| crystal | symmetry | system | method | remark | result |
|---|---|---|---|---|---|
| RbSbS2 | P-1 | Cr on Sb's site, site 2i at 0.28 0.99 0.59 | r²SCAN+rVV10 with HSE06 band edges | further charges may be stable | unpaired-electron count n_unp at a net charge of +1 2; unpaired-electron count n_unp at a net charge of 0 3; unpaired-electron count n_unp at a net charge of -1 4 |
| H7N2O5PV | P21 | (10-1) surface plane, HO termination above N | r²SCAN+U+rVV10 | - | filled surface-state position with respect to the VB maximum 0.25 eV; directionally averaged tensile surface stress 0.4 N/m |
| NaY(PO4)F | C2/m | S on F's site | HSE | further charges may be stable | charge-state transition level (3+/1+) referenced to the VBM 1.50 eV; charge-state transition level (3+/1+) under the CBM 6.01 eV; charge-state transition level (1+/0) referenced to the VBM 3.00 eV; charge-state transition level (1+/0) under the CBM 4.52 eV; charge-state transition level (0/1−) referenced to the VBM 3.26 eV; charge-state transition level (0/1−) under the CBM 4.26 eV |
| dibarium nitride | R-3m | (10-11) surface plane, Ba termination above N | r²SCAN+rVV10 | - | directionally averaged tensile surface stress 0.4 N/m |
| C9H7NaO7 | P-1 | (010) surface plane, H termination above O | r²SCAN+rVV10 | - | bulk CBM minus lowest unoccupied surface-state energy 0.24 eV; directionally averaged tensile surface stress 0.3 N/m |
| D03 CoFe3 | - | interstitial Fe (Fe_i) diffusion, path: the easiest | r²SCAN on a learned potential's paths | - | migration energy barrier 0.24 eV |
| CaO5Sn2 | P-1 | (001) surface plane, a half layer of Sn termination above O | r²SCAN | - | filled surface-state position with respect to the VB maximum 1.22 eV; directionally averaged tensile surface stress -1.5 N/m |
| Mo3VZr2 | R-3m | (0001) surface plane, a half layer of V termination above Zr | r²SCAN | - | outward displacement of the outermost V atoms relative to the slab centre -0.34 Å |
| α-quartz silicon(IV) oxide | - | C_O-Hf_Si pair | HSE | C_O–Hf_Si(+4) can rearrange into a lower defect; C_O–Hf_Si(+4) has rearranged away from the named sites; C_O–Hf_Si(+4) may not be converged; C_O–Hf_Si(+3) has rearranged away from the named sites; C_O–Hf_Si(+3) may not be converged; the host may rearrange around C_O–Hf_Si(+3); the host may rearrange around C_O–Hf_Si(+4) | charge-state transition level (4+/3+) referenced to the VBM 0.39 eV; charge-state transition level (4+/3+) under the CBM 7.39 eV |
| CuTiPSe5 | P-1 | interstitial Se | r²SCAN+rVV10 with HSE06 band edges | - | zero-phonon line energy E_ZPL for capture of an electron by the defect with charge +1 0.56 eV; lattice relaxation energy for electron capture by the +1 charge state 0.31 eV; mean phonon energy ħω for electron capture at q = +1 19 meV; lower-bound estimate of the Huang–Rhys parameter S for electron trapping in charge state +1 15.9; classical electron capture barrier for charge state +1 0.05 eV |
| EuSb2F12 | C2 | - | r²SCAN+rVV10 | - | heat of formation -2.85 eV per atom |
| CuAu-ordered GaAlN2 | P-4m2 | V on Ga's site | r²SCAN with HSE06 band edges | - | unpaired-electron count n_unp at a net charge of +2 0.00; unpaired-electron count n_unp at a net charge of +1 1; unpaired-electron count n_unp at a net charge of 0 2 |
| BaO12Sr3Ti4 | P4/mmm | (100) surface plane, BaSr3O4 termination above Ti4O8, from the bulk band edges | r²SCAN | - | conduction band minimum below the vacuum level 1.32 eV |
| BaCa2Sb2 | P-3m1 | (10-11) surface plane, Ca termination above Sb | r²SCAN+rVV10 | - | surface energy per unit area 0.51 J/m2 |
| yttrium trinitrate | P21/c | - | r²SCAN+rVV10 | - | E above hull 0.0 meV atom⁻¹; crystal binding energy relative to isolated atoms 4.50 eV per atom; mass density 2.88 g/cm3 |
| MgZnBi | C2/m | - | r²SCAN+rVV10 | - | heat of formation -0.04 eV per atom |